BEEF-vdW gives Hf₂ZrTi₃Nb₃Ga₃ [#35] an average volume per atom of 18.2 A^3/atom.

PET-OMAD-S+D3(BJ) (machine-learned potential) gives indium monoantimonide-I (uniaxially strained by +2% along [110], zero transverse strain) a min. optical phonon freq. at Γ (imag. as negative) of 178.5 1/cm.